According to optB86b-vdW on r2SCAN geometries, yttrium impurity atoms dissolved in platinum dialuminide (PtAl2) [Fm-3m] (chemical-potential range limited by precipitation of the pure elements or by vacancies forming spontaneously, without other compounds as competing phases) (remark: the same calculation in r2SCAN missed its lab check; may not be converged with the cell's size; this route is in doubt) has an equilibrium E_a for Al-vacancy-assisted diffusion from the ground-state site, Pt-rich of 1.38 eV and an activation energy for Al-vacancy-mediated diffusion at equilibrium under Al-rich conditions, referenced to the most stable site of 2.71 eV.
According to HSE06, a Si dangling bond (backed by three O) with added NH2 near the interface of SiO2 on Si0.75Ge0.25(110) strained to Si (at a depth of 4.3 Å in amorphous SiO2 from interface 2) (remark: one site in one model) has an integrated spin density in charge state 0 of 0.00 Bohr magnetons.